Task: estimate the r²SCAN result for a (11-20)-oriented surface of PdTeSe (#156) (d_slab = 5.9 Å).
Answer: workfunction 5.14 eV

Q: What does rev-vdW-DF2 give for a (0 1 0)-oriented surface of CoNiGe2 (#26) (d_slab = 6.0 Å)?
A: The workfunction is 4.60 eV.

Q: What does PBE give for the (110) surface of B2 AlRu (Pm-3m) (10.5 Å film)?
A: The workfunction is 4.58 eV.

Q: What does PBEsol give for a (0001)-oriented surface of rhombohedral elemental antimony (d_slab = 14.7 Å)?
A: The workfunction is 4.33 eV.
Experimentally, Sb (R-3m) has a work function of 4.55 eV (polycrystal, preferred literature value).

Q: What does LDA give for a two-dimensional crystal of PtTe (#166) (3 layers thick)?
A: The workfunction is 4.77 eV.

Task: estimate the r²SCAN result for a (1 1 0)-oriented surface of CsCl-type ScRu (d_slab = 18.2 Å).
Answer: workfunction 4.09 eV

Q: What does PBEsol give for a (110) film of MnPtSb (about 11 Å thick, with Re for the outermost Mn)?
A: The workfunction is 4.83 eV.

Q: What does revPBE give for a (10-10)-oriented surface of hcp metallic silver (d_slab = 7.5 Å)?
A: The workfunction is 4.13 eV.
Experiment gives Ag (phase not stated) a work function of 4.6 eV (polycrystal, Richardson value with fitted prefactor, thermionic emission).